DFT results

compound, symmetry, functional, remark, result
Cs3P2BrCl8, "C2/m, #12", DFT-r2SCAN, -, hole effective mass m_h* harmonically averaged over directions 0.958 m_e; alloy formation enthalpy from the P-3m1 parent compounds Cs3P2Cl9 and Cs3P2Br9 1.161 meV/atom
BaSrZr2O6, I-42m, DFT-r2SCAN, doubtful, hole effective mass m_h* harmonically averaged over directions 2.304 m_e